Simulation summary

Q: What does DFT-r2SCAN give for the Sn_Ga–Li_Ga pair in wurtzite gallium mononitride (P6₃mc, #186) (charge -1) (remark: such values missed their lab check)?
A: The N 1s binding energy shift relative to defect-free bulk in the initial-state approximation (single atom 1.3 Å from the defect centre) is -0.89 eV, the N 1s binding energy shift relative to defect-free bulk in the initial-state approximation (single atom 2.1 Å from the defect centre) is -1.29 eV, the average change in nitrogen 1s binding energy from its perfect-crystal value for 2 atoms 2.6 Å from the defect center (initial-state approximation) is 0.06 eV, the average change in nitrogen 1s binding energy from its perfect-crystal value for 2 atoms 3.1 Å from the defect center (initial-state approximation) is -1.54 eV and the N 1s binding energy shift relative to defect-free bulk in the initial-state approximation (single atom 3.5 Å from the defect centre) is 0.05 eV.

Q: What does DFT-r2SCAN give for the C_N–C_B pair in boron nitride (BN) (F4̄3m, #216) (charge 0) (remark: such values missed their lab check)?
A: The average change in nitrogen 1s binding energy from its perfect-crystal value for 3 atoms 1.9 Å from the defect center (initial-state approximation) is 1.06 eV and the average change in nitrogen 1s binding energy from its perfect-crystal value for 2 atoms 3.2 Å from the defect center (initial-state approximation) is -0.20 eV.

Task: estimate the DFT-r2SCAN result for B on Al's site next to Hf on Al's site in wurtzite AlN (P63mc) (charge -1) (remark: such values missed their lab check; the ground state's spin is unsure).
Answer: N 1s binding energy shift relative to defect-free bulk in the initial-state approximation (single atom 1.5 Å from the defect centre) -0.13 eV, initial-state N 1s core-level binding-energy shift relative to the perfect crystal (single atom 2.3 Å from the defect center, lower value of the 2 inequivalent sites at that distance) -0.49 eV, initial-state chemical shift of the nitrogen 1s binding energy, referenced to the perfect lattice, for the atom with the higher value of 2 distinct kinds lying 2.3 Å from the centre of the defect -0.20 eV, initial-state N 1s core-level binding-energy shift relative to the perfect crystal (single atom 2.4 Å from the defect center, lower value of the 2 inequivalent sites at that distance) -0.35 eV, initial-state chemical shift of the nitrogen 1s binding energy, referenced to the perfect lattice, for the atom with the higher value of 2 distinct kinds lying 2.4 Å from the centre of the defect -0.18 eV and N 1s binding energy shift relative to defect-free bulk in the initial-state approximation (single atom 3.1 Å from the defect centre) -0.52 eV

Task: estimate the DFT-r2SCAN result for the Ti_Si–Mg_Si pair in β-trisilicon tetranitride (charge -2) (remark: such values missed their lab check).
Answer: N 1s binding energy shift relative to defect-free bulk in the initial-state approximation (single atom 3.0 Å from the defect centre) -2.51 eV, initial-state N 1s core-level binding-energy shift relative to the perfect crystal (single atom 3.2 Å from the defect center, lower value of the 2 inequivalent sites at that distance) -2.56 eV, initial-state chemical shift of the nitrogen 1s binding energy, referenced to the perfect lattice, for the atom with the higher value of 2 distinct kinds lying 3.2 Å from the centre of the defect -1.43 eV, Si 2p binding energy shift relative to defect-free bulk in the initial-state approximation (single atom 3.6 Å from the defect centre) -0.83 eV, Si 2p binding energy shift relative to defect-free bulk in the initial-state approximation (single atom 3.7 Å from the defect centre) -1.36 eV and initial-state Si 2p core-level binding-energy shift relative to the perfect crystal (single atom 3.9 Å from the defect center, lower value of the 2 inequivalent sites at that distance) -1.46 eV